Computed values

an N dangling bond (backed by two Si) with added F near the interface of Si3N4 on the polar faces of Al0.25Ga0.75N, 1.8 Å into the amorphous Si3N4 from interface 2, the N face, (000-1), of Al0.25Ga0.75N against Si3N4 by TASK (remark: one site in one model; one charge is only metastable; a lower structure may be missing; a nearby site is lower; a lower state of another sort isn't counted; the same calculation in HSE06 missed its lab check) → ε(0/-1) − E_VBM, Al0.25Ga0.75N 3.84 eV